Calculated properties

compound, symmetry, system, functional, remark, result
FeCoNi, Pnma, "(001) surface, 3.7 Å film", PET-OMat-S (machine-learned potential), -, E_surf 2.39 J/m²
BaSrCu6O8, Immm, -, r²SCAN, -, average bond length from Sr to its 8 closest atoms 2.653 Å
ZrSc2Sn, P4/mmm, -, rMS-RPBEl, -, average volume per atom 22.7 A^3/atom
Mg2Ga, P-62m, "(10-10) surface, 18.7 Å film", PBEsol, -, vacuum work function 3.49 eV
TiTa2C3, Pmmm, "neutral tantalum-on-titanium antisite defect (Ta_Ti), 48-atom supercell", PBEsol, -, average DOS within approximately ±0.4 eV of the Fermi level 0.312 states/eV per atom
In3Al2N4As, R3m, "(11-20) surface, 3.5 Å film", HSE06, -, calculated band gap 2.48 eV
monoclinic CaGe2O5, -, "vanadium-on-calcium substitution, 1 of 4 replaced", PBEsol, -, substitution energy E_sub 4.37 eV
L21 GaCo2V, -, "iridium-on-cobalt substitution (Ir_Co), with 25% iridium", r²SCAN, "doubtful: the average over energy may be far from the value at the Fermi level itself, and can even change the other way", spin polarization P close to the Fermi level 79.33 %
1T-HfTe2, P-3m1, "Nb substituting for Hf, 1 in 9", SevenNet-l3i5 (machine-learned potential), doubtful: it includes the strain energy of another functional's geometry, substitution energy E_sub 1.44 eV
(100) SrRbSb surface, P4/nmm, slab thickness = 14.0 Å, LAK, doubtful: it includes the strain energy of another functional's geometry, E_surf 0.41 J/m²
MgAgCu2, I4/mmm, "(100) surface, 3.8 Å film", r²SCAN+SOC, -, E_surf 1.15 J/m²
Ti2SeS5, Pm, -, HSE06+D3, -, enthalpy of mixing ΔH_mix from the P21/m end members TiS3 and TiSe3 4.787 meV atom⁻¹
W5NbTa3, Imm2, -, PET-OMat-S (machine-learned potential), -, arithmetic mean of the Voigt and Reuss shear moduli 79.43 GPa; Young's modulus (Voigt–Reuss–Hill average) 214.5 GPa; Γ-point frequency of the computational cell's topmost phonon branch 220.8 cm-1; enthalpy of mixing ΔH_mix from the I4/mmm end members Nb4W5 and Ta4W5 -0.446 meV atom⁻¹; νH 0.350; polycrystalline P-wave velocity 4.516 km s⁻¹
IrTi2Si2, P4/mbm, -, r²SCAN, -, enthalpy of formation -0.97 eV per atom
Ta2Be17, R-3m, "neutral boron at an interstitial site (B_i), Be-rich limit, 38-atom supercell", TM, doubtful: it includes the strain energy of another functional's geometry, defect formation enthalpy ΔHf 1.75 eV
PdLi2Br6, P-31m, "free-standing 2D crystal, 1L", HSE06+D3, -, E_vac − E_CBM 5.53 eV
(100) LaBa8 surface, I4/mmm, slab thickness = 12.6 Å, HSE06, -, vacuum work function 2.33 eV
GaBa, I4/mmm, "neutral carbon at an interstitial site (C_i), Ba-rich limit, 64-atom supercell", SOGGA11, doubtful: it includes the strain energy of another functional's geometry, defect formation enthalpy ΔHf 1.20 eV
Bi2La3S, P-3m1, -, LDA, -, average DOS within approximately ±0.2 eV of the Fermi level 0.408 states/eV per atom
SnTaO3, C2, "(100) surface, 5.2 Å film", HSE12, -, E_vac − E_VBM 5.98 eV
(010) TiZrTe3 surface, P2_1/m, slab thickness = 5.7 Å, r²SCAN+D3(BJ)-ATM, -, vacuum work function 4.72 eV
(10-10) Ti2NbC3 surface, P-3m1, slab thickness = 5.3 Å, r²SCAN, -, E_surf 3.80 J/m²
SnFeMn2, Cmcm, -, r²SCAN, doubtful: it includes the strain energy of another functional's geometry, enthalpy of formation 0.18 eV per atom
(001) Pd3V2 surface, Cmcm, slab thickness = 6.5 Å, MS-B86bl, -, magnetization M 0.89 μB/atom
PbCuYbSe3, Cmcm, -, PBEsol, -, average DOS within approximately ±0.4 eV of the Fermi level 2.247 states/eV per atom
SbSeO, -, "sulfur-on-antimony substitution (S_Sb) in a sheet, 1 of 10 replaced", PBEsol, -, M_tot per cell 1 μ_B; maximum atom-resolved spin moment 0.181 μ_B
AlCu2Pt4Ru, P4/mmm, "neutral aluminum-on-copper antisite defect (Al_Cu) (next to 4 Al and 8 Pt), 32-atom simulation cell, with respect to the elemental phases", PBEsol, -, defect formation enthalpy ΔHf -1.61 eV
Nb2ZrMgO8, C2, -, HSE06, -, calculated widest DOS gap near the Fermi level EF 4.853 eV; calculated gap between the highest occupied and lowest unoccupied levels 4.853 eV
(110) PdFe4Hf5 surface, P4/mmm, slab thickness = 8.7 Å, HSE06, -, vacuum work function 4.33 eV
anti-ThCr2Si2-type BiLa2O2, -, "rhenium-on-bismuth substitution (Re_Bi), 1 of 5 replaced", r²SCAN, -, substitution energy E_sub 5.59 eV
Ga5Ba6N, R-3c, -, HLE17, -, average DOS within approximately ±0.4 eV of the Fermi level 0.484 states/eV per atom
(100) Zn4ZrHf surface, Immm, slab thickness = 8.5 Å, OFR2, doubtful: it includes the strain energy of another functional's geometry, E_surf 1.87 J/m²